- MgNiGa in I4mm: DFT (PBEsol) bulk modulus 88 GPa
- ZrRhNiIn in F-43m: MACE-MPA-0 (machine-learned potential) bulk modulus 136 GPa
- ZnGa2S2Te2 in C2: PET-OMAD-S+D3(BJ) (machine-learned potential) bulk modulus 45 GPa
- HgGaS2 in I4/mcm: PET-OMAD-S (machine-learned potential) bulk modulus 42 GPa
- BaYZn2Ge2 in P-3m1: MACE-MPA-0 (machine-learned potential) bulk modulus 52 GPa
- Rb2TiBr2Cl4 in I4/mmm: DFT (PBEsol) bulk modulus 13 GPa
- Mg2NbO3 in C2/m: r2SCAN meta-GGA bulk modulus 204 GPa
- In2SeS in P2/m: DFT (PBEsol) (remark: doubtful: it relaxed to a cell whose proportions differ from the given one's by over 8%) bulk modulus 33 GPa